At the DFT-LDA level, a (010) slab of orthorhombic cadmium stannate (10.0 Å thin film) (remark: doubtful: it includes the strain energy of another functional's geometry) shows a surface energy σ of 1.14 J m-2.
At the GGA-PBEsol level, the (100) surface of Hf5NbN6 (space group C2/m) (14.2 Å film) shows a surface energy σ of 3.03 J m-2.
According to SevenNet-0 (machine-learned potential), the (100) surface of PtNiSi2 (space group Pmn21) (7.0 Å film) has a surface energy σ of 1.04 J m-2.
At the RPBE level, a (110) slab of ordered Hf$_{0.5}$Ti$_{0.5}$N (space group No. 123) (6.6 Å thin film) (remark: doubtful: it includes the strain energy of another functional's geometry) shows a surface energy σ of 1.00 J m-2.